Calculated properties

| Compound | Symmetry | Case | Functional | Remark | Result |
|---|---|---|---|---|---|
| MoOF4* → MoF4* + O* on Mo(110) precovered with 3.6 C2H5/nm² | - | 1.12 nm² of surface per periodic cell | optB88-vdW//rev-vdW-DF2 | the same calculation in rev-vdW-DF2 missed its lab check on clean surfaces' barriers; the layer rearranges into a higher form than its reference, and a lower one may exist; it may split as it lands | reaction barrier measured from the adsorbed reactant 0.21 eV |
| In substituting for Cu at the Σ5 (310)[001] symmetric tilt grain boundary in θ-CuAl2 | - | Cu substitutional site, 2.0 Å off the boundary plane, 1 solute/0.91 nm² | r2SCAN | not checked against measurements | E_seg relative to a substitutional site in bulk CuAl2 (negative if bound) -0.30 eV |
| amorphous In-Ga-Zn oxide (In:Ga:Zn = 1:4:1) | - | O atom (bonded to 3 Ga at 1.86 to 1.89 Å), defect-free, quenched sample 4 | HSE06 on r2SCAN geometries | such values missed their lab check; a learned potential made the glass | ¹⁷O C_Q 5.88 MHz |
| HBr adsorbed on the Pt(111)(2×2)-O surface with O in fcc hollows at 1/4 ML | - | coverage 0.94 per nm², reacted: split into Br (on Pt) and H (on O), 1 Br-H bond opened | vdW-DF2 | not checked against measurements; other products may be lower | E_ads for reactive adsorption from the gas phase (negative if exothermic) -0.90 eV |
| monoclinic P21/c HfO2 co-doped with Y (6.25%) and W (3.12%) on the cation sublattice | - | zero stress, one Hf29Y2WO64 special quasirandom structure (SQS) | r2SCAN+rVV10 | - | CN_eff(Y) 6.7; mean bond length around Y 2.246 angstrom; CN_eff(Hf) 6.7; mean bond length around Hf 2.126 angstrom; CN_eff(W) 6.2; mean bond length around W 1.967 angstrom |
| CdI2-type hafnium disulfide | - | substitutional Si on the S site | r2SCAN+rVV10 with HSE06 band edges | not converged with the cell's size; a charge may not be stable | transition level ε(0/+3) measured from the VBM 1.39 eV; transition level ε(0/+3) measured down from the CBM 0.47 eV |
| cubic Mg3CdTe4 | P-43m, No. 215 | substitutional As on the Te site, chemically ordered alloy | DD-RSH-CAM | spin-orbit coupling matters here, and is left out; a charge may not be stable; this method missed its lab check | transition level ε(+1/+3) measured from the VBM 0.24 eV; transition level ε(+1/+3) measured down from the CBM 3.12 eV; transition level ε(0/+1) measured from the VBM 0.89 eV; transition level ε(0/+1) measured down from the CBM 2.46 eV; transition level ε(-1/0) measured from the VBM 0.91 eV; transition level ε(-1/0) measured down from the CBM 2.44 eV |
| amorphous In-Ga-Zn oxide (In:Ga:Zn = 1:1:2) | - | In atom (neighbours O at 2.10, 2.11, 2.12, 2.39 and 2.48 Å; nearest metal Ga at 2.92 Å; 2.01 Å from the defect) at an O vacancy with one H 4.0 Å away (charge 0; as H on metal; the missing O was bonded to 2 In and 2 Zn; the metals nearest to the vacant site are Ga at 1.8 Å, In at 2.0 Å, Zn at 2.1 Å, Zn at 2.8 Å and Zn at 3.3 Å) | HSE06 on r2SCAN geometries | a learned potential made the glass; this form is never the stable one in HSE06 | s contribution to the local spin moment in the PAW sphere 0.027 electrons; p-electron spin moment of the atom within its PAW sphere 0.023 electrons; d-orbital spin population in the atom's PAW sphere 0.008 electrons |
| amorphous In-Ga-Zn oxide (In:Ga:Zn = 2:3:1) | - | H atom (neighbours Ga at 1.61 Å (which has 3 O), In at 2.42 Å (5 O); nearest O at 2.61 and 2.77 Å) at an O vacancy holding one H (charge +1; as H on metal; the missing O was bonded to 2 In, 1 Ga and 1 Zn; nearest metals Ga at 2.1 Å, In at 2.2 Å, Zn at 2.3 Å, In at 2.9 Å and Ga at 3.5 Å) | r2SCAN | such values missed their lab check, which had only other elements; a learned potential made the glass | ²H C_Q 0.062 MHz; electric field gradient asymmetry parameter 0.17 |
| tetragonal zinc orthostannate (Zn2SnO4) | P4122, No. 91 | C at an interstitial site | G0W0 from r2SCAN + r2SCAN relaxation energies | a lower state may be missing; a charge may not be stable; the host's gap may be too narrow; a doubtful quasiparticle; not converged with the cell's size; not checked against measurements | transition level ε(0/+1) measured from the VBM 3.23 eV |
| Ca+Hf co-substituted rocksalt Al0.75Sc0.25N (cation-site fractions: 8.33% Ca, 8.33% Hf) | - | zero stress, one Al28Sc12Hf4Ca4N48 special quasirandom structure (SQS) | r2SCAN+rVV10 | - | mean net Bader charge of Al 2.51 e; mean net Bader charge of Sc 1.89 e; mean net Bader charge of Ca 1.38 e; mean net Bader charge of Hf 2.40 e; mean net Bader charge of N -2.25 e |
| O interstitial (O_i) near the interface, o-Hf0.5Zr0.5O2(100) on a-Al2O3 | - | 0.6 Å into the orthorhombic Hf0.5Zr0.5O2 from interface 1, bonded to 1 Al + 1 Hf + 1 O + 1 Zr at charge +2, bonded to 1 Al + 1 Hf + 1 Zr at charge -2 | HISS | one site in one model; the defect moves or rebonds away from this site; the same calculation in HSE06 missed its lab check | effective correlation energy U for defect charge q = +1 -0.75 eV; effective correlation energy U for defect charge q = 0 2.19 eV; effective correlation energy U for defect charge q = -1 -0.87 eV |